Calculations on one Ne atom in a-ZnSnO$_3$ (site of lowest insertion energy in one supercell, nearest atom of the unperturbed glass 2.44 Å from its center, tightest contact Ne–O 2.53 Å) with rev-vdW-DF2 on r2SCAN+rVV10 geometries (remark: not checked against measurements; a learned potential made the glass; the energy may include a settling of the glass) yield a solution energy E$_{sol}$ (gas-phase reference, negative = bound) of 0.42 eV. With BEEF-vdW on rev-vdW-DF2 geometries, we obtain for an ordered monolayer of the thiol C7H8S (R-SH → RS* + H*, R = benzyl, H* on a surface anion) on unmodified AlN (10$\bar{1}$0) surface (2.59 × 10¹⁴ molecules/cm², 2 per cell) (remark: this kind of calculation missed its lab check; such changes were mostly too negative) a WF shift vs. uncoated substrate (flat-band vacuum-level step) of -0.82 eV. With hybrid DFT (HSE06), we obtain for a defect pair of a Si atom occupying a Ge lattice site and a Hf atom occupying a Ge lattice site (Si$_{Ge}$–Hf$_{Ge}$) in hexagonal germania (charge +1, spin 1/2, about C1 symmetry, nucleus: O with 1 Si at 1.69 Å and 1 Hf at 2.10 Å, with the most spin) (remark: HSE06, which gave the structure, may spread the hole too far) a ¹⁷O hyperfine coupling (A$_{xx}$ + A$_{yy}$ + A$_{zz}$)/3 of -44.9 MHz, an A$_{dip}$(¹⁷O) (A∥ = A$_{iso}$ + 2A_dip) of -115 MHz, a quadrupolar coupling constant χ of oxygen-17 of -12.6 MHz, an asymmetry of the EFG tensor of 0.51, a local spin population from Voronoi analysis of 0.759 electrons and an atomic s spin population ρ$_s$ (PAW sphere) of 0.011 electrons. Calculations on polar orthorhombic (Pca21) ZrO$_2$ with Sc on 3.12% of the cation sites and H on 1.56% of the anion sites (stress-free, Zr$_{31}$ScO$_{63}$H SQS supercell, one configuration) with r2SCAN+rVV10 yield an average Bader charge per Sc atom of 2.11 e, an average Bader charge per Zr atom of 2.69 e, an average Bader charge per O atom of -1.35 e and an average Bader charge per H atom of -0.65 e. Calculations on a metal with a share of the trapped electrons at an O vacancy holding one H (charge -1; with two electrons trapped on metals) in low-density a-InGaZnO$_4$ (ρ = 5.24 g/cm³) with LAK on r2SCAN geometries (remark: such values missed their lab check, which had only other elements; a learned potential made the glass; some sites may ionize in a larger cell; some sites include a lasting rearrangement of the glass; most sites are probably less stable than at charge +1) yield a site-averaged magnitude of C_Q for ¹¹⁵In (28 sites with In in that position) of 299 MHz, a min. absolute ¹¹⁵In QCC (C_Q, 28 In sites) of 138 MHz, a magnitude of the ¹¹⁵In NQCC C_Q, highest of 28 In-occupied sites of 537 MHz, a 1σ width of the distribution of indium-115 quadrupolar coupling (C_Q) magnitudes over 28 In sites of 94 MHz and a mean absolute ¹¹⁵In NQCC (C_Q) for the 12 sites with 4 O in the first coordination shell of 320 MHz. Calculations on a Ga atom (bonded to 4 O; 2.77 Å from the defect) at an O vacancy holding one H (charge +1; as H on metal; the missing O was bonded to 3 Ga; nearest metals Ga at 1.8 Å, Ga at 1.8 Å, Ga at 2.0 Å, Zn at 2.9 Å and Ga at 3.0 Å) in a-GaZnO (Ga:Zn = 5:1) with LAK on r2SCAN geometries (remark: such values missed their lab check; a learned potential made the glass) yield a nuclear quadrupole coupling constant C_Q of ⁷¹Ga of -9.0 MHz. Calculations on a defect pair of a S atom occupying an O lattice site and a N atom occupying an O lattice site (S$_{O}$–N$_{O}$) in monoclinic hafnia in P2$_1$/c (charge 0, spin 1/2, on the O site with 4 Hf at a mean 2.20 Å and the O site with 3 Hf at a mean 2.08 Å, about C1 symmetry, nucleus: Hf with 6 O at 2.04 to 2.27 Å and 1 S at 2.43 Å, 4.15 Å from the atom with the most spin) with hybrid DFT (HSE06) (remark: this charge is never the stable one; the isotropic part lacks core polarization) yield a smallest-magnitude principal value of the ¹⁷⁷Hf hyperfine tensor of 13.9 MHz, a principal component of A(¹⁷⁷Hf) with the second-largest magnitude of 14.1 MHz and a ¹⁷⁷Hf principal hyperfine coupling constant (largest in magnitude) of 19.2 MHz. Calculations on a Ga atom (with a share of the trapped electrons; neighbours O at 1.90, 1.90 and 1.94 Å; H at 2.13 Å; nearest metal Ga at 2.41 Å; 1.68 Å from the defect) at an O vacancy holding one H (charge -1; as H on metal; the missing O was bonded to 3 Ga; nearest metals Ga at 1.7 Å, Ga at 1.7 Å, Ga at 2.0 Å, Ga at 3.3 Å and Ga at 3.3 Å) in amorphous Ga$_2$O$_3$ with LAK on r2SCAN geometries (remark: such values missed their lab check; a learned potential made the glass; metals trap two of the electrons) yield a nuclear quadrupole coupling constant C_Q of ⁷¹Ga of -24.0 MHz and an asymmetry η$_Q$ of the quadrupole coupling tensor of 0.52. Calculations on the band of the Hf-O stretch of O bonded to Hf and Si (mixed with the motion of the slab's own bonds; Si-O stretch of O bonded to Hf and Si; one mode per cell) at the reacting site before the step O-H* + O-HfCl3* → (O)2HfCl2* + HCl (earlier: HfCl4 binds at O-H and loses Cl as HCl) on Si(100)-(2×1) surface made up of H–Si–Si–OH dimers with all OH groups on one side of the row (A$_{cell}$ = 1.2 nm²) with r2SCAN+rVV10 yield a mean bond length ⟨r⟩ of the stretching bonds of 1.922 Å, a k$_∥$ (Cartesian, interatomic, along the bond) of 20.8 eV/Å² and a weight of the assigned motion in the band of 45 %. With B3LYP-D4/C-PCM, we obtain for Si-Si bond cleavage in Si(SiH$_3$)(OH)$_2$-SiH$_3$ (a cluster model of silicon) by HF in aqueous solution (microsolvated by 6 extra waters, 1 mol/L etchant, associative route) (remark: this method missed its lab check; rough, as its top isn't a saddle) a Gibbs free energy increase at 25 °C between the two points that define the ωB97M-V barrier of 79.4 kJ/mol. Calculations on SiH3SiH2 adsorbed on Si-terminated NiSi2(111) precovered with 15.6 Ni per nm² (1.15 nm² cell) with r2SCAN+rVV10//rev-vdW-DF2 (remark: the same calculation in rev-vdW-DF2 missed its lab check on clean surfaces) yield a formation energy referenced to gas-phase SiH$_4$ and H$_2$ of -2.88 eV and a weakening of adsorption relative to the clean surface (positive if weaker) of -2.08 eV. Calculations on a loss peak (mostly the antisymmetric C-H stretch of CH3 bonded to Si) in the infrared difference spectrum (after less before, reacting groups only, field normal to the surface, 20 cm-1 line width) of the step O-SiMe3* + GaMe3 → O-GaMe2* + SiMe4 (earlier: SiMe3(NMe2) binds at O-H and loses NMe2 as HNMe2) on α-cristobalite SiO2(101) with 4.9 single silanols per nm² (1.6 nm² cell) with r2SCAN+rVV10 (remark: such values missed their lab check in r2SCAN+rVV10; the product may have lower forms) yield an ω$_{harm}$ of 3095 cm^-1.